| formula | symmetry | case | theory | remark | ΔEf [eV] |
|---|---|---|---|---|---|
| RbKSn2O3 | R-3m | neutral rubidium monovacancy, (0001) biaxial strain ε = +1% (indexed on the ordered crystal's axes), 28 atoms per cell, elemental reference states | MACE-MPA-0 (machine-learned potential) | - | 1.68 |
| ordered Hg0.5Zn0.5S | Cm | neutral mercury on the zinc site (site 1 of 3), supercell size: 36 atoms, reference: pure elements | DFT-PBE | - | 1.37 |
| ordered AlP0.25As0.75 | Pmm2 | neutral phosphorus on the arsenic site (site 1 of 2), supercell size: 32 atoms, reference: pure elements | DFT-PBEsol | - | -0.28 |
| B2 FeTi | - | neutral iron monovacancy, Ti-rich case, periodic cell with 32 atoms | PW91 | doubtful: it includes the strain energy of another functional's geometry | 0.73 |
| ordered Ge0.5Si2.5N4 | Pm | neutral nitrogen monovacancy (site 2 of 8), supercell size: 28 atoms, reference: pure elements | DFT (r2SCAN) | - | 4.74 |
| cubic trihafnium tetranitride | I-43d | neutral nitrogen monovacancy, N-rich case, periodic cell with 28 atoms | r²SCAN+rVV10 | doubtful: it includes the strain energy of another functional's geometry | 4.12 |
| Ru2ZnGe | P4/mmm | neutral Zn vacancy, 32-atom cell, from the pure elements | DFT-PBEsol | - | 2.57 |
| VMo3N4 | P-3m1 | neutral molybdenum monovacancy (site 1 of 2), supercell size: 32 atoms, reference: pure elements | RPBE | doubtful: it includes the strain energy of another functional's geometry | 1.04 |
| HgO | P3221 | neutral O interstitial, under -0.75% of biaxial strain in the (0001) plane, 24-atom cell, Hg-rich | PET-OMAD-S (machine-learned potential) | doubtful: it includes the strain energy of another functional's geometry | 1.81 |
| ScAlN2 | P3m1 | neutral N interstitial, 36-atom cell, from the pure elements | MACE-MPA-0 (machine-learned potential) | - | 1.81 |
| Cd2ZnTe3 | I-4m2 | neutral tellurium on the zinc site, supercell size: 30 atoms, reference: pure elements | DFT-PBEsol | - | 2.12 |
| Mg2SnSiN4 | I-4 | neutral Mg interstitial, 32-atom cell, from the pure elements | MACE-MPA-0 (machine-learned potential) | - | 2.57 |
| InCu3O2 | R-3m | neutral O interstitial, 24-atom cell, from the pure elements | DFT-PBE | - | -0.86 |
| rock-salt BaS | Fm-3m | neutral S vacancy, 32-atom cell, S-rich | DFT-PBEsol | - | 4.37 |
| B3 magnesium monoxide | - | neutral oxygen monovacancy, O-rich case, periodic cell with 32 atoms | DFT-PBE | - | 6.12 |
| SnSi3C2Ge2 | R3m | neutral Ge vacancy (3-fold site), 32-atom cell, from the pure elements | DFT-PBEsol | - | 1.20 |